Task: estimate the r2SCAN meta-GGA result for NaLi3N12 in C2/m.
Answer: mean distance from Li to its 6 nearest neighbours 2.261 Å and mean distance from Na to its 6 nearest neighbours 2.383 Å